First-principles data

- L21 AlPd<sub>2</sub>Ti: GGA-PBEsol formation energy -0.8 eV/atom
- Ag2CdGeTe3Se (Cm): GGA-PBEsol formation energy -0.1 eV/atom
- C6H9BF3NO (P21/c): optPBE-vdW (remark: doubtful: the cell isn't fully relaxed) formation energy -0.8 eV/atom
- dolomite-type CdMgC2O6 (R-3): GGA-PBEsol formation energy -1.8 eV/atom